Simulation summary

silicon vacancy close to the interface between a SiO2 overlayer and 4H-SiC(1-100), d = 1.0 Å into 4H-SiC (interface 1), bonds to 3 C + 1 O / HISS (remark: one site in one model; one charge is only metastable; the defect moves or rebonds away from this site; includes a wider rearrangement of the stack; its rebonding leaves an atom further out short of a bond; the same calculation in HSE06 missed its lab check) / thermodynamic transition level ε(-1/-4) relative to the 4H-SiC valence band maximum: 4.05 eV